LaScH4 (space group R-3m), neutral vacancy on the lanthanum sublattice (V_La), relative to the pure elements, supercell of 24 atoms by DFT-LDA (remark: doubtful: it includes the strain energy of another functional's geometry) => formation energy 3.5 eV